Calculated properties

Q: What does PBEsol + defect scattering theory give for a N–vacancy defect pair (N_{i}–V_{Y}) in Al3Y in P6_3/mmc, No. 194 (in a hole beside the vacant site) (remark: not checked against measurements)?
A: The Δρ_0,avg/c in the dilute limit is 66.2 μΩ cm per at.%.

Task: estimate the LAK + defect scattering theory result for the rearranged defect that began as C on Ca's site in Al4Ca in I4/mmm (remark: not checked against measurements; a host atom left its site as it relaxed; may depend on the cell's size).
Answer: Δρ_0,avg/c in the dilute limit 88.1 μΩ cm per at.%